formula, system, theory, remark, intrinsic-atomic-orbital (IAO) charge of C (ground state) [e]
SiO2 on 4H-SiC(1-100), C atom (bonded to 3 Si at 1.78 to 1.80 Å; 3.3 Å from the defect's centre; 1.2 Å into the 4H-SiC from the interface) at interstitial C (charge 0; 1.1 Å into the amorphous SiO2 from the interface) in a stack, HSE06 hybrid DFT, one small model of the interface, -1.20